DFT results

Calculations on KAl(SO4)2 [C2/m] with HSE06 yield a net magnetic moment of 0.00 μB per atom.

Calculations on Ca2MnSbO6 [P-1] with r²SCAN+U+rVV10 yield a net magnetic moment of 0.40 μB per atom.

Calculations on Ca2MnFeSn2 [P4/nmm] with r2SCAN yield a net magnetic moment of 0.00 μB per atom.

With PBE, we obtain for Th₂Rh₃Si₅ [#72] a net magnetic moment of 0.00 μB per atom.